Ba2Ag4Sn3Bi (P-4m2), In substituting for Sn (4-fold site), 1 in 12 by r2SCAN → lattice constant a 4.862 Å, lattice constant c 11.65 Å, mean distance from the doped site to its 4 nearest neighbours 2.946 Å, change in volume per atom 0.054 %
GaAlPAs (Cm) by PBEsol → lattice constant a 6.809 Å, lattice constant b 3.932 Å, lattice constant c 6.815 Å, density 3.911 g/cm³, mean distance to the nearest neighbour 2.388 Å, mean distance from P to its 4 nearest neighbours 2.385 Å